DFT results

Ca₃NiIn₃Si₂ (P6̄2m)
functional: DFT-r2SCAN
L* value: 80
CIELAB a* (+ red, − green): -1
color parameter b*: 7
chroma (C*ab): 7

WPdPt₄ (Pmmm)
functional: DFT-r2SCAN
L* value: 86
CIELAB a* (+ red, − green): 0.00
color parameter b*: 1
chroma (C*ab): 1

La₂RhAl (Amm2)
functional: DFT-r2SCAN
L* value: 83
CIELAB a* (+ red, − green): -1
color parameter b*: 7
chroma (C*ab): 7

Mn₂CrAl (Fm3̄m)
functional: DFT-r2SCAN
L* value: 68
CIELAB a* (+ red, − green): 4
color parameter b*: -12
chroma (C*ab): 12

LaCu9Ag2 (R-3m)
functional: DFT-r2SCAN
L* value: 81
CIELAB a* (+ red, − green): 3
color parameter b*: 3
chroma (C*ab): 5

YPt2Ag (P4/mmm)
functional: DFT-r2SCAN
L* value: 81
CIELAB a* (+ red, − green): 2
color parameter b*: -1
chroma (C*ab): 2

CaNiPdAl₅ (Imm2)
functional: DFT-r2SCAN
L* value: 78
CIELAB a* (+ red, − green): 1
color parameter b*: -3
chroma (C*ab): 3

LaScAu2 (P4/mmm)
functional: DFT-r2SCAN
L* value: 79
CIELAB a* (+ red, − green): -6
color parameter b*: 10
chroma (C*ab): 12

Sc₄RhAg₃ (P4/mmm)
functional: DFT-r2SCAN
L* value: 66
CIELAB a* (+ red, − green): 8
color parameter b*: 4
chroma (C*ab): 9

TaPt2Zn2 (Cmmm)
functional: DFT-r2SCAN
L* value: 77
CIELAB a* (+ red, − green): 4
color parameter b*: 6
chroma (C*ab): 7

Zr₂IrAu (Amm2)
functional: DFT-r2SCAN
L* value: 76
CIELAB a* (+ red, − green): 1
color parameter b*: 1
chroma (C*ab): 2

shandite-type Pd₃Tl₂S₂
functional: DFT-r2SCAN
L* value: 68
CIELAB a* (+ red, − green): 9
color parameter b*: 1
chroma (C*ab): 9